Calculated properties

cristobalite-like GeSe2 [I-42d], Te_Se by HSE06 hybrid DFT -> nearest-neighbor Te-Ge distance (charge state +1) 2.62 Å, off-center displacement of Te (charge state +1) 0.35 Å, nearest-neighbor Te-Ge distance (charge state 0) 2.55 Å, off-center displacement of Te (charge state 0) 0.19 Å, nearest-neighbor Te-Ge distance (charge state -2) 2.55 Å, off-center displacement of Te (charge state -2) 0.60 Å
amorphous indium gallium zinc oxide with an atomic ratio of In:Ga:Zn = 1:3:6, In atom (bonded to 6 O; to 5 O without the defect; 2.98 Å from the defect) at interstitial H (charge -1; as a hydroxyl; nearest metals Zn at 2.3 Å, Zn at 2.4 Å, Ga at 2.6 Å, Zn at 2.6 Å and In at 3.0 Å) by LAK on r²SCAN geometries (remark: such values missed their lab check, which had only other elements; a learned potential made the glass; metals trap two of the electrons, and in HSE06 such forms are almost never as stable as charge +1; includes a lasting rearrangement of the glass; the sign means little, as η is near 1) -> nuclear quadrupole interaction constant C_Q(¹¹⁵In) 255 MHz
wurtzite-phase ZnO(0001) layer between two silver (111) contacts held at the same potential, 8 cation planes thick, fcc Ag strained to fit the film, abrupt single-domain model, planes counted from the interface that the polarization points away from by r²SCAN+rVV10 (remark: not checked against measurements) -> out-of-plane polar shift between the cation and anion sublattices at cation layer 7 0.62 Å, out-of-plane polar shift between the cation and anion sublattices at cation layer 8 0.67 Å
β-phase Si3N4 (10-10) surface with areal densities of 4.5 NH2/nm² and 4.5 NH/nm², band of the free N-H stretch of hydrogen-bonded NH2 bonded to Hf and Si (one mode per cell) at the reacting site after the step N-H* + Hf(NMe2)4 → N-Hf(NMe2)3* + HNMe2, 1.3 nm² cell by r²SCAN+rVV10 (remark: such values missed their lab check in r2SCAN+rVV10; the product may have lower forms; rough for a hydrogen-bonded group) -> Morse-corrected vibrational frequency 3298 cm-1
monoclinic ZrO2 [P2_1/c], Au_Zr, charge +2, spin 1/2, about C1 symmetry, nucleus: O with 1 Au at 2.01 Å and 2 Zr at 2.18 to 2.26 Å, 2.64 Å from the atom with the most spin by HSE06 hybrid DFT -> ¹⁷O Fermi contact term -6.06 MHz, anisotropic ¹⁷O hyperfine coupling constant b (A∥ = a + 2b) -6.62 MHz, C_Q(¹⁷O) -11.1 MHz, η_Q 0.36, atomic spin population (Voronoi partitioning) 0.037 electrons, net s-electron spin within the atom's projector augmented-wave sphere 0.001 electrons
vitreous InGaZnO4, reaction In-O + H2 → In-H + H-O of one molecule with one In-O bond, at one 2.09 Å bond picked for a low transition state, with the attacked In bonded to 5 O, and the leaving O to 1 Zn and 2 In at angles of 93° and 132° to the bond by rev-vdW-DF2 on r²SCAN+rVV10 geometries (remark: barely checked against measurements; a learned potential made the glass; other bonds change too; probably about 0.2 eV too low, to judge by coupled cluster on molecules; the search is unsure in glasses with a metal; reducing the cations instead may be far more favourable) -> E_a (from the molecule's lowest state next to the bond) 0.18 eV
C occupying one Si site near the interface between (0001)-oriented 4H-SiC and its Al2O3 overlayer, 3.4 Å into the 4H-SiC from interface 1, the Si face, (0001), of 4H-SiC against Al2O3, at a site bonded to 4 C by HISS (remark: one site in one model; the same calculation in HSE06 missed its lab check) -> Fermi level above the 4H-SiC VBM at which charge states +1 and 0 have equal formation energy 0.00 eV
cubic BAs, (H_i + Si_B) complex, charge 0, C3v symmetry, atom: the defect's H, with 1 Si as neighbours by r2SCAN meta-GGA -> maximum eigenvalue of the atom's 3×3 on-site Hessian block (all other atoms frozen) 13.3 eV/Å², self-force constant along the middle principal axis with the rest of the lattice frozen 4.42 eV/Å², self-force constant along the softest principal axis with the rest of the lattice frozen 4.41 eV/Å², H − D isotopic difference in harmonic zero-point vibrational energy (ZPVE) 73 meV
GaAs [F-43m], Cu interstitial at the Ga core of the vacancy-type Frank partial, Burgers vector 1/3⟨111⟩, line along ⟨110⟩, fault plane (111), lowest core structure found, one defect per 16.0 Å of line by HSE06 on r²SCAN geometries (remark: the same calculation in r2SCAN missed its lab check in Si; includes the potential of a charged line, which depends on the cell) -> segregation energy to the dislocation for charge state +1, sign chosen so that positive means attraction 0.62 eV
amorphous indium gallium zinc oxide with an atomic ratio of In:Ga:Zn = 5:1:6, In atom (bonded to 5 O; 3.59 Å from the defect) at an O vacancy with one H 2.7 Å away (charge -1; as H on metal; the missing O was bonded to 1 In and 3 Zn; the metals nearest to the vacant site are Zn at 1.6 Å, Zn at 1.8 Å, In at 2.0 Å, Zn at 2.2 Å and Zn at 3.1 Å) by LAK on r²SCAN geometries (remark: such values missed their lab check, which had only other elements; a learned potential made the glass; it may ionize in a larger cell; metals trap two of the electrons, and in HSE06 such forms are almost never as stable as charge +1) -> nuclear quadrupole interaction constant C_Q(¹¹⁵In) -208 MHz
wurtzite AlN [P63mc], Fe on Al's site, charge 0, spin 5/2, about C3v symmetry by DD-PBE0 on HSE06 geometries -> total aluminum spin population 0.12 electrons, total iron spin population 4.11 electrons, total nitrogen spin population 0.77 electrons
ordered GeSe0.25S0.75 [P-1], Ga_Ge, an ordered alloy, on the 2i site with 3 S neighbours at a mean 2.44 Å by HSE06 hybrid DFT (remark: a charge may not be stable; not checked against measurements) -> no-phonon line energy for electron trapping by the defect in charge state 0 1.08 eV, lattice relaxation energy for electron capture by the 0 charge state 0.47 eV, mean phonon energy ħω for electron capture at q = 0 27 meV, lower bound on the Huang–Rhys factor S for electron capture in charge state 0 17.4, configuration-coordinate crossing-point barrier for electron capture by the 0 charge state 0.20 eV, photoluminescence peak energy for radiative recombination of a conduction-band electron with the defect in charge state 0 0.61 eV
InP, (V_P + C_P) complex, charge +2, Cs symmetry, local vibrational mode: the 3rd highest of 3, mainly a stretch of In-C by RPBE at r²SCAN's lattice -> vibrational wavenumber in the harmonic approximation using a cell with 64 sites and a single k point 462 cm-1
GaSb, O_Sb, net spin 1 μB at charge 0 and 0 μB at charge -1, in a metastable form at charge -1 by r2SCAN meta-GGA (remark: one charge is never the lowest (negative U)) -> ΔQ (0/-1) 4.60 amu^½ Å, ΔR_max between charge states 0 and -1 0.45 Å
amorphous In-Zn-O with In:Zn = 1:2, Zn atom (bonded to 3 O; 3.99 Å from the defect) at an O vacancy with one H 2.6 Å away (charge -1; as H on metal; the missing O was bonded to 2 In and 1 Zn; the metals nearest to the vacant site are Zn at 1.7 Å, In at 1.7 Å, In at 1.9 Å, In at 3.2 Å and Zn at 3.7 Å) by r2SCAN meta-GGA (remark: such values missed their lab check; a learned potential made the glass; metals trap two of the electrons, and in HSE06 such forms are almost never as stable as charge +1) -> C_Q(⁶⁷Zn) 48.7 MHz, asymmetry parameter η of the electric field gradient tensor 0.05
amorphous indium gallium zinc oxide with an atomic ratio of In:Ga:Zn = 1:3:2, O atom (of a hydroxyl; neighbours Zn at 2.01 Å (which has 4 O), In at 2.21 Å (5 O), Zn at 2.23 Å (4 O); H at 0.971 Å; 0.97 Å from the defect) at interstitial H (charge +1; as a hydroxyl; nearest metals Zn at 2.4 Å, In at 2.5 Å, Zn at 2.6 Å, Ga at 2.8 Å and Zn at 3.5 Å), 1 eV broadening, energy scale calibrated to ZnO's measured peak by LAK with a full core hole on r²SCAN geometries (remark: such values missed their lab check; a learned potential made the glass) -> O K-edge absorption onset at a cross section of 0.25 Mb 533.38 eV, centroid energy of the O K-edge absorption spectrum between 528 and 548 eV 539.27 eV, O K-edge XANES peak energy (peak 1 of 3) 535.0 eV, O K-edge NEXAFS peak energy (2nd peak out of 3) 539.7 eV, O K-edge XANES peak position (peak 3 of 3) 542.4 eV